Simulation summary

With r2SCAN molecular dynamics, we obtain for the recoil ejection of Cl from the surface of initially bare amorphous InGaZnO4, then modified (added HCl: 0.9 per nm²) (kick along the outward normal to the Cl atom, which has 2 Cl-Zn bonds to the surface and is outermost, 1.16 nm² cell at 0 K) (remark: not checked against measurements; the fragment may still share charge with the slab where its flight was stopped; a learned potential made the glass) a residual outward Ek of escaped Cl (est., E_recoil = 4.865 eV) of 0.12 eV.